Calculated properties

formula	space group	system	functional	remark	result
Si	Fd-3m	Zr on Si's site at the coherent twin boundary on (111), charge 0	HSE06 on r²SCAN geometries (VASP)	not checked against measurements; a lower structure may be missing	E_seg at the site nearest the fault plane, negative for binding 0.028 eV; segregation energy at the lowest-energy site near the fault (negative = bound) -0.523 eV
a free-standing (100) film of 8 cation layers cut from antipolar orthorhombic (Pbca) Hf0.5Zr0.5O2	-	indexed on a 10.0 × 5.2 × 5.1 Å cell, Hf and Zr in alternate planes, bare	one-shot HSE06 on r²SCAN+rVV10 orbitals and geometries	not checked against measurements; the k-mesh can miss a band edge	electron affinity E_vac − EC (bulk EC, avg. of both faces) 2.87 eV
bare, distorted (100) surface of cubic TaN	-	F atom (bonded to Ta of the surface; one of 2 alike) of reacted F2 (split into 2 × F (on Ta)), adsorption density 0.65 nm⁻²	r²SCAN ΔSCF on r²SCAN+rVV10 geometries	not checked against measurements; the thin slab distorts; the surface is metastable, as it has a lower form; the slab is probably too thin, so it may be 0.4 eV off; other products may be lower	F 1s BE shift vs. F bound to F in F2(g), with the adsorbate-free surface's work function added -9.25 eV; F 1s BE shift due to initial-state effects (reference: F attached to one F in an isolated F2 molecule, after addition of the work function of the surface without adsorbate) -4.97 eV; final-state relaxation contribution to the F 1s chemical shift referenced to F bonded to F in the free F2 molecule with the pre-adsorption surface work function added -4.28 eV
monoclinic ZrCu	P2_1/m	r2SCAN-optimized geometry with lattice parameters a < b < c	HSE06 + Boltzmann transport with a constant mean free path	the same calculation in r2SCAN missed its lab check; the lattice has imaginary phonons at 295 K in one or more functionals; the mean Hall coefficient's sign depends on the scattering that is assumed	directionally averaged low-field Hall coefficient R0 at T = 295 K 0.652 ×10⁻¹⁰ m³/C
gas-phase reaction WO2Cl → WOCl + O	-	-	r²SCAN-D4//PBE0-D3(BJ)	not checked against measurements	heat of reaction, ΔH, at 298 K 701.4 kJ/mol
transition state of the gas-phase ligand exchange TiCl4 + SiH3N(CH3)2 → Ti(N(CH3)2)Cl3 + SiH3Cl	-	on the singlet potential energy surface	ωB97X-D3(BJ)	-	forming Si–Cl bond length 2.26 Å; Mayer bond order of the forming Si-Cl bond 0.69
an O vacancy in amorphous InGaZnO4 of low density (4.75 g/cm³)	-	168-atom sample no. 6	HSE06 + transition-state theory with r²SCAN prefactors	a learned potential made the glass; not checked against measurements	trap-limited defect diffusivity at 100 °C as log10(D in cm²/s), EF at the CBM, trapping in charge state 0 -28.7; trap-limited defect diffusivity at 200 °C as log10(D in cm²/s), EF at the CBM, trapping in charge state 0 -22.7; trap-limited defect diffusivity at 300 °C as log10(D in cm²/s), EF at the CBM, trapping in charge state 0 -18.7; trap-limited defect diffusivity at 400 °C as log10(D in cm²/s), EF at the CBM, trapping in charge state 0 -15.9
cyclo-CCCCCH(O)CH_ads at the Mo(110) surface	-	-	optB88-vdW//rev-vdW-DF2	the same calculation in rev-vdW-DF2 missed its lab check	reaction energy to form it from the gases H2O, CH4 and H2 6.43 eV